Compound; Case; Functional; Remark; Result
O vacancy near the interface of amorphous Al2O3 on the (001) surface of bixbyite In2O3; z = 3.1 Å into a-Al2O3 (z = 0 at interface 2), bonding neighbors: 3 Al; HSE06; "one site in one model; one charge is only metastable; not converged with the cell's size; a lower structure may be missing; this method missed its lab check"; "transition level above valence band of amorphous Al2O3 (+2/0) 3.69 eV; transition level below conduction band of amorphous Al2O3 (+2/0) 1.75 eV"
cubic calcium fluoride; missing Ca atom, total magnetic moment 1 μB for q = -1 and 0 μB for q = -2; r²SCAN; "from an extrapolated curve; such barriers missed their lab check, and real ones can be far lower"; classical capture barrier from the configuration-coordinate curves (hole capture at charge -2) 0.00 eV